Calculated properties

## ZrCp(NMe2)3 adsorbed on hydroxylated rutile SnO2(110), with 4.7 terminal OH and 4.7 bridging OH per nm², coverage 0.78 per nm², reacted: ZrC11H24N3 (with H from the surface, on O)
r2SCAN+rVV10 results
remark: not checked against measurements; depends on the slab's thickness; other products may be lower
reactive adsorption energy from the gas (negative if exothermic): -1.65 eV

## NF₃ on θ-TaN(0001) with a full NH layer in place of the next N layer, coverage 1.12 per nm², reacted: split into NF (on Ta) and 2 × F (on Ta), 2 F-N bonds opened
r2SCAN+rVV10 results
remark: not checked against measurements; an idealized termination; other products may be lower
reactive adsorption energy from the gas (negative if exothermic): -5.03 eV

## Si₂Cl₆ on the GaN(0001) surface with 3/4 ML OH and 1/4 ML H₂O on the top Ga atoms, coverage 0.95 per nm², reacted: split into Si2O2H2Cl4 (with H2O2 from the surface, unbound) and 2 × Cl (on Ga), 2 Si-Cl bonds opened
r2SCAN+rVV10 results
remark: not checked against measurements; the slab has an unscreened polarization field; the surface is metastable, as it has a lower form; other products may be lower
reactive adsorption energy from the gas (negative if exothermic): -2.22 eV

## SiH₂I₂ on fluorinated anatase-phase TiO₂(101) with terminal and bridging F densities of 5.2 and 5.2 nm⁻², coverage 0.86 per nm², reacted: split into SiH2FI (with F from the surface, unbound) and I (on Ti), 1 I-Si bond opened
r2SCAN+rVV10 results
remark: not checked against measurements; other products may be lower
reactive adsorption energy from the gas (negative if exothermic): -0.69 eV

## acetylacetone (enol) adsorbed on bare Si(111), with adatoms and rest atoms (2×2), coverage 0.65 per nm², reacted: split into C5H7O2 (on Si) and H (on Si), 1 O-H bond opened
ωB97M-V//r2SCAN+rVV10 results
remark: the same calculation in r2SCAN+rVV10 missed its lab check; other products may be lower
reactive adsorption energy from the gas (negative if exothermic): -2.91 eV

## SiBr₄ adsorbed at the bare (1̄11) face of monoclinic HfO₂, coverage 0.76 per nm², reacted: split into SiBr3 (on Hf and O) and Br (on Hf), 1 Br-Si bond opened
HSE06-D3//r2SCAN+rVV10 results
remark: not checked against measurements; other products may be lower
reactive adsorption energy from the gas (negative if exothermic): -3.47 eV

## NF₃ precursor or reactant on an unpassivated β-Si₃N₄(0001) surface, coverage 0.67 per nm², reacted: split into N (on N) and 3 × F (on Si), 3 F-N bonds opened
ωB97M-V//r2SCAN+rVV10 results
remark: not checked against measurements; the surface is metastable, as it has a lower form; other products may be lower
reactive adsorption energy from the gas (negative if exothermic): -13.49 eV

## OH on alpha-cristobalite SiO₂(101) bearing 4.9 surface NH₂ groups per nm², coverage 0.61 per nm², reacted: its O on 1 Si, H2N came loose from the slab, and in the surface 1 Si-N bond opened
ωB97M-V//r2SCAN+rVV10 results
remark: not checked against measurements; the surface is metastable, as it has a lower form; other products may be lower
reactive adsorption energy from the gas (negative if exothermic): -1.20 eV

## H3SiNMe2 adsorbed on the clean Ru(101̄0) surface, coverage 1.09 per nm², reacted: split into SiC2H6N (on Ru) and 3 × H (on Ru), 3 Si-H bonds opened
rev-vdW-DF2 results
remark: the same calculation in r2SCAN+rVV10 missed its lab check
reactive adsorption energy from the gas (negative if exothermic): -4.31 eV

## SiH2I2 adsorbed on Ge(100)-(2×1), with one OH and one H on each dimer, and every OH on the same side of the row, coverage 0.78 per nm², reacted: split into SiO2H3I (with H2O2 from the surface, unbound), H (on Ge) and I (on Ge), 1 Si-H and 1 I-Si bonds opened
HSE06-D3//r2SCAN+rVV10 results
remark: not checked against measurements; other products may be lower
reactive adsorption energy from the gas (negative if exothermic): -2.99 eV

## O₃ on TiN(111) covered by a full layer of F at the positions the next N atoms would take, coverage 1.08 per nm², reacted: split into O2 (on Ti) and O (on Ti), 1 O-O bond opened
vdW-DF2 results
remark: not checked against measurements; an idealized termination; other products may be lower
reactive adsorption energy from the gas (negative if exothermic): -6.82 eV

## CH3CH2SH on clean Nb(110), coverage 0.81 per nm², reacted: split into C2H5S (on Nb) and H (on Nb), 1 S-H bond opened
r2SCAN+rVV10 results
remark: this method missed its lab check; other products may be lower
reactive adsorption energy from the gas (negative if exothermic): -4.31 eV

## ZnEt2 adsorbed on Pt(111), with a quarter layer of O in fcc hollows (2×2), coverage 0.94 per nm², reacted: split into ZnC2H5 (on O and Pt) and C2H5 (on O), 1 Zn-C bond opened
rev-vdW-DF2 results
remark: not checked against measurements; other products may be lower
reactive adsorption energy from the gas (negative if exothermic): -2.90 eV

## SiHCl3 adsorbed on bare GaAs(110), coverage 0.74 per nm², reacted: split into SiHCl2 (on As) and Cl (on Ga), 1 Si-Cl bond opened
rev-vdW-DF2//r2SCAN+rVV10 results
remark: the same calculation in r2SCAN+rVV10 missed its lab check; other products may be lower
reactive adsorption energy from the gas (negative if exothermic): -0.95 eV

## WF₆ on an AlN(101̄0) slab terminated by one NH₂ per top Al atom and one H per top N atom, coverage 1.08 per nm², reacted: split into WNH2F5 (with NH2 from the surface, on N) and F (on Al), 1 W-F bond opened
HSE06-D3//r2SCAN+rVV10 results
remark: not checked against measurements; other products may be lower
reactive adsorption energy from the gas (negative if exothermic): -1.93 eV

## NF₃ adsorbed on a bare MgO(100) slab, coverage 0.71 per nm², reacted: split into NF (on Mg and O) and 2 × F (on Mg), 2 F-N bonds opened
rev-vdW-DF2//r2SCAN+rVV10 results
remark: not checked against measurements; other products may be lower
reactive adsorption energy from the gas (negative if exothermic): -1.57 eV